First-principles data

At the DFT-r2SCAN level, Bi substituting for C at the (111) coherent twin boundary in C (Fd-3m) (charge 0, with its carrier, as in a heavily doped crystal) shows a magnetic moment of the bismuth atom on the lattice site closest to the fault of 0.15 μB and a magnetic moment of Bi far from the fault of 0.14 μB.